crystal  symmetry  theory  formation enthalpy [eV atom⁻¹]
CaCu5-type SrCu5  #191  r2SCAN  -0.05